Computed values

With SevenNet-0 (machine-learned potential), we obtain for Al5As3O3 (No. 25) a bulk modulus K of 51 GPa.
With HSE06 hybrid DFT, we obtain for Cd3PbSe4 (No. 221) a bulk modulus K of 61 GPa.